According to DFT (r2SCAN), an Y_Si center in diamond cubic Si (global-minimum configuration found for each charge state) has a lowest principal value of the force dipole tensor at defect charge q = +1, Fermi level at the top of the valence band (positive when it dilates the crystal) of 3.1 eV, an elastic dipole tensor, middle principal component, q = +1, E_F at VBM, positive if the defect expands the lattice of 6.2 eV and a largest principal value of the elastic dipole tensor in charge state +1 with the Fermi level at the VBM (positive for lattice expansion) of 11.4 eV. According to DFT (r2SCAN), Tc on the Hf site in monoclinic HfO₂ (space group P2₁/c) (most stable configuration of each charge state) (remark: the supercell may bias an open shell's anisotropy; not checked against measurements) has a lowest principal value of the force dipole tensor at defect charge q = +1, Fermi level at the top of the valence band (positive when it dilates the crystal) of -9.6 eV, an elastic dipole tensor, middle principal component, q = +1, E_F at VBM, positive if the defect expands the lattice of -6.9 eV and a largest principal value of the elastic dipole tensor in charge state +1 with the Fermi level at the VBM (positive for lattice expansion) of -4.9 eV. According to DD-r²SCAN, C_i-O_i in 4H-SiC (global-minimum configuration found for each charge state) (remark: not checked against measurements) has a lowest principal value of the force dipole tensor at defect charge q = +2, Fermi level at the top of the valence band (positive when it dilates the crystal) of 13.0 eV, an elastic dipole tensor, middle principal component, q = +2, E_F at VBM, positive if the defect expands the lattice of 15.5 eV and a largest principal value of the elastic dipole tensor in charge state +2 with the Fermi level at the VBM (positive for lattice expansion) of 49.7 eV. According to hybrid DFT (HSE06), O_N-O_N in β-Si3N4 (space group P63/m) (global-minimum configuration found for each charge state) (remark: the pair may not be bound; not checked against measurements) has a lowest principal value of the force dipole tensor at defect charge q = +2, Fermi level at the top of the valence band (positive when it dilates the crystal) of -3.6 eV, an elastic dipole tensor, middle principal component, q = +2, E_F at VBM, positive if the defect expands the lattice of -3.6 eV and a largest principal value of the elastic dipole tensor in charge state +2 with the Fermi level at the VBM (positive for lattice expansion) of -2.7 eV. At the hybrid DFT (HSE06) level, a Mo_Zn center in zincite (ZnO) (global-minimum configuration found for each charge state) (remark: not checked against measurements) shows a lowest principal value of the force dipole tensor at defect charge q = +2, Fermi level at the top of the valence band (positive when it dilates the crystal) of 6.8 eV, an elastic dipole tensor, middle principal component, q = +2, E_F at VBM, positive if the defect expands the lattice of 12.7 eV and a largest principal value of the elastic dipole tensor in charge state +2 with the Fermi level at the VBM (positive for lattice expansion) of 12.7 eV. At the DD-r²SCAN level, a Pb_Zr center in monoclinic ZrO2 (global-minimum configuration found for each charge state) (remark: not checked against measurements) shows a lowest principal value of the force dipole tensor at defect charge q = 0 (positive when it dilates the crystal) of 2.8 eV, a middle principal value of the elastic dipole tensor P_ij at q = 0 (positive = expands the crystal) of 4.8 eV and a highest principal component of the elastic dipole tensor, P_max (charge state 0, positive for expansion of the host) of 6.1 eV. According to DFT (r2SCAN), a substitutional vanadium impurity at the Si site in quartz (SiO2) (space group P3221) (global-minimum configuration found for each charge state) (remark: the supercell may bias an open shell's anisotropy; not checked against measurements) has a lowest principal value of the force dipole tensor at defect charge q = -1, Fermi level at the top of the valence band (positive when it dilates the crystal) of 0.9 eV, an elastic dipole tensor, middle principal component, q = -1, E_F at VBM, positive if the defect expands the lattice of 2.8 eV and a largest principal value of the elastic dipole tensor in charge state -1 with the Fermi level at the VBM (positive for lattice expansion) of 6.7 eV. According to DFT (r2SCAN), a C_i center in zinc-blende Si0.5Ge0.5 (chemically ordered alloy, most stable configuration on the diffusion path) (remark: not checked against measurements) has a lowest principal value of the force dipole tensor at defect charge q = 0 (positive when it dilates the crystal) of -5.0 eV, a middle principal value of the elastic dipole tensor P_ij at q = 0 (positive = expands the crystal) of 5.0 eV and a highest principal component of the elastic dipole tensor, P_max (charge state 0, positive for expansion of the host) of 15.2 eV. According to hybrid DFT (HSE06), a Si_i center in cubic diamond (C) (lowest-energy state along the hop path) (remark: the same calculation in r2SCAN missed its lab check) has a lowest principal value of the force dipole tensor at defect charge q = 0 (positive when it dilates the crystal) of 37.4 eV, a middle principal value of the elastic dipole tensor P_ij at q = 0 (positive = expands the crystal) of 42.8 eV and a highest principal component of the elastic dipole tensor, P_max (charge state 0, positive for expansion of the host) of 87.6 eV. At the hybrid DFT (HSE06) level, V_O-V_Y in cubic Y2O3 (space group Ia-3) (global-minimum configuration found for each charge state) (remark: not checked against measurements) shows a lowest principal value of the force dipole tensor at defect charge q = -1, Fermi level at the top of the valence band (positive when it dilates the crystal) of 0.2 eV, an elastic dipole tensor, middle principal component, q = -1, E_F at VBM, positive if the defect expands the lattice of 9.8 eV and a largest principal value of the elastic dipole tensor in charge state -1 with the Fermi level at the VBM (positive for lattice expansion) of 10.9 eV. At the hybrid DFT (HSE06) level, B on Mg's site next to B on Mg's site in MgO (space group Fm-3m) (in its lowest form at each charge) (remark: not checked against measurements) shows a lowest principal value of the force dipole tensor at defect charge q = +2, Fermi level at the top of the valence band (positive when it dilates the crystal) of 0.3 eV, an elastic dipole tensor, middle principal component, q = +2, E_F at VBM, positive if the defect expands the lattice of 5.5 eV and a largest principal value of the elastic dipole tensor in charge state +2 with the Fermi level at the VBM (positive for lattice expansion) of 14.8 eV. According to DFT (r2SCAN), a Co_Al center in corundum (Al2O3) (global-minimum configuration found for each charge state) (remark: the supercell may bias an open shell's anisotropy; not checked against measurements) has a lowest principal value of the force dipole tensor at defect charge q = -1, Fermi level at the top of the valence band (positive when it dilates the crystal) of 2.3 eV, an elastic dipole tensor, middle principal component, q = -1, E_F at VBM, positive if the defect expands the lattice of 12.4 eV and a largest principal value of the elastic dipole tensor in charge state -1 with the Fermi level at the VBM (positive for lattice expansion) of 12.4 eV. At the hybrid DFT (HSE06) level, a W_Hf center in ordered Hf0.5Zr0.5O2 (space group Pc) (atomically ordered alloy, global-minimum geometry for each charge state q) (remark: not checked against measurements) shows a lowest principal value of the force dipole tensor at defect charge q = +2, Fermi level at the top of the valence band (positive when it dilates the crystal) of -10.6 eV, an elastic dipole tensor, middle principal component, q = +2, E_F at VBM, positive if the defect expands the lattice of -7.2 eV and a largest principal value of the elastic dipole tensor in charge state +2 with the Fermi level at the VBM (positive for lattice expansion) of 1.2 eV. At the hybrid DFT (HSE06) level, a substitutional vanadium impurity at the Ga site in InGaZnO4 (space group P2/m) (ordered cation arrangement, most stable geometry at each charge q) (remark: the supercell may bias an open shell's anisotropy; not checked against measurements) shows a lowest principal value of the force dipole tensor at defect charge q = +1, Fermi level at the top of the valence band (positive when it dilates the crystal) of -1.3 eV, an elastic dipole tensor, middle principal component, q = +1, E_F at VBM, positive if the defect expands the lattice of 0.7 eV and a largest principal value of the elastic dipole tensor in charge state +1 with the Fermi level at the VBM (positive for lattice expansion) of 5.7 eV. At the HSEsol level, an Y_Al center in w-AlN (global-minimum configuration found for each charge state) (remark: not checked against measurements) shows a lowest principal value of the force dipole tensor at defect charge q = +1, Fermi level at the top of the valence band (positive when it dilates the crystal) of 13.8 eV, an elastic dipole tensor, middle principal component, q = +1, E_F at VBM, positive if the defect expands the lattice of 14.8 eV and a largest principal value of the elastic dipole tensor in charge state +1 with the Fermi level at the VBM (positive for lattice expansion) of 18.9 eV. At the DFT (r2SCAN) level, F on N's site next to interstitial H in wurtzite GaN (space group P63mc) (in its lowest form at each charge) (remark: not checked against measurements) shows a lowest principal value of the force dipole tensor at defect charge q = +1, Fermi level at the top of the valence band (positive when it dilates the crystal) of 7.3 eV, an elastic dipole tensor, middle principal component, q = +1, E_F at VBM, positive if the defect expands the lattice of 9.6 eV and a largest principal value of the elastic dipole tensor in charge state +1 with the Fermi level at the VBM (positive for lattice expansion) of 16.9 eV.